Computed values

Within DFT (PBEsol), the band of the bend of OH bonded to Si (the lower in wavenumber of 2 such; one mode per cell) at the reacting site after the step Hf-O-H* + InMe3 → Hf-O-InMe2* + CH4 (earlier: HfCl4 binds at O-H and loses Cl as HCl, then H2O replaces the grafted group's Cl with OH, releasing HCl (three times)) on α-cristobalite SiO2(101) with 4.9 single silanols per nm² (1.6 nm² cell) (remark: such values missed their lab check in r2SCAN+rVV10; noisy force constants; the product may have lower forms) is found to have a band position (harmonic approximation) of 1067 cm-1. Within LAK on r2SCAN geometries, an O atom (bonded to 2 Ga and 1 Zn at 1.82 to 1.92 Å) in amorphous gallium zinc oxide with an atomic Ga:Zn ratio of 5:1 (defect-free, quenched sample 5) (remark: such values missed their lab check; a learned potential made the glass) is found to have a ¹⁷O quadrupolar coupling constant C_Q of 5.36 MHz. the reaction hfac* + CH3OH* → Hhfac* + CH3O* on Ir(211) (Hhfac: hexafluoroacetylacetone (enol), hfac: hexafluoroacetylacetonate) was studied in rev-vdW-DF2 (remark: not checked against measurements), where its ΔE$_{rxn}$ (species adsorbed separately) equals -0.36 eV. Within rev-vdW-DF2, the reaction Ni(iPr-amd)2* → Ni(iPr-amd)* + iPr-amd* on Al/Ni-terminated NiAl(110) precovered with 1.8 CH3CH(CH2)CH3 per nm² (1.64 nm² cell, iPr-amd: N,N'-diisopropylacetamidinate) (remark: this method missed its lab check on clean surfaces' barriers; the barrier may be far too high, as the path may not begin at the reactant's lowest pose; the surface itself rearranges; the layer rearranges into a higher form than its reference, and a lower one may exist; the clean surface was searched harder than the layer; it binds differently on the clean surface) is found to have a transition-state energy relative to that on the clean surface, both referenced to the gas phase of 1.70 eV.